Simulation summary

Q: What does GGA-PBEsol give for the Cu3TiTe4(100) surface in No. 215?
A: The electron work function is 4.8 eV.

Task: estimate the Boltzmann equation in the hybrid HSE06 result for MgAl2O4 spinel in Fd-3m (temperature: 300).
Answer: average lattice thermal conductivity at 300 K from the Boltzmann transport equation (HSE06) 36.16 W/m·K, lowest directional lattice thermal conductivity at 300 K from the Boltzmann transport equation with HSE06 36.16 W/m·K, highest-to-lowest directional ratio of lattice thermal conductivity κ_l at 300 K obtained by solving the BTE with HSE06 1.00, mean relative phonon linewidth at 300 K (BTE, HSE06) 0.79 % and coherence fraction κ_C/κ_L at 300 K (HSE06, BTE) 3.45 %
In the lab, it shows a thermal conductivity of 15 W/(m K) (ceramic).